When a Ga atom (bonded to 4 O; 3.95 Å from the defect) at an O vacancy holding two H (charge +2; as one H on metal and a hydroxyl; the missing O was bonded to 1 Ga and 2 Zn; nearest metals Ga at 1.8 Å, Zn at 2.5 Å, Zn at 2.8 Å, In at 3.1 Å and Ga at 3.7 Å) in amorphous InGaZnO4 of low density (4.75 g/cm³) is calculated with r2SCAN meta-GGA (remark: such values missed their lab check; a learned potential made the glass), the ⁷¹Ga quadrupole coupling C_Q (eQV_zz/h) is -16.2 MHz and the EFG asymmetry parameter η is 0.82.